DFT results

Formula	Space group	System	Functional	Energy of substitution [eV]
hexagonal ordered Ge0.75Si0.25	P-6m2, hexagonal	point defect In_Ge (site 1 of 3), 1/24 substitution	PET-OMAD-S (machine-learned potential)	0.87